First-principles data

According to r2SCAN+D3(BJ), a neutral Ga vacancy in NbV2Ga2 (C2/m) (30-atom cell, from the pure elements) has an energy of formation of 3.3 eV.